DFT results

monoclinic HfO₂, O-site S complexed with Hf-site Sc, charge 0, spin 1/2, on the O site with 3 Hf at a mean 2.08 Å, about C1 symmetry, nucleus: O with 4 Hf at 2.15 to 2.26 Å, 2.84 Å from the atom with the most spin by HSE06 hybrid DFT (remark: this charge is never the stable one) => principal ¹⁷O hyperfine value (smallest in size) -9.54 MHz, principal ¹⁷O hyperfine value (middle in size) -9.59 MHz, principal ¹⁷O hyperfine value (largest in size) -30.3 MHz, core-polarization part of the isotropic ¹⁷O hyperfine coupling 5.58 MHz
alpha-Al₂O₃, O-site C complexed with Al-site Y, charge +3, spin 1/2, about C1 symmetry, nucleus: O with 4 Al at 1.84 to 2.00 Å, 2.57 Å from the atom with the most spin by HSE06 hybrid DFT => principal ¹⁷O hyperfine value (smallest in size) -3.82 MHz, principal ¹⁷O hyperfine value (middle in size) -3.96 MHz, principal ¹⁷O hyperfine value (largest in size) -20.4 MHz, core-polarization part of the isotropic ¹⁷O hyperfine coupling 4.13 MHz